Calculations on a defect pair of N replacing O and W replacing Hf in ordered Hf0.5Zr0.5O2 in No. 7 (polar orthorhombic phase, Hf and Zr in alternate (001) planes, charge -1, spin 1, on the O site with 2 Hf and 2 Zr at a mean 2.19 Å, about C1 symmetry, nucleus: W with 1 N at 2.05 Å and 6 O at 2.06 to 2.30 Å, part of the defect and with the most spin) with HSE (remark: transition-metal guests' couplings missed their lab check; the orbital term is left out, and may be large; the isotropic part lacks core polarization; in a test radical the isotropic part was over 25% off the all-electron value) yield an axial ¹⁸³W hyperfine coupling b (A∥ = a + 2b) of 8.73 MHz.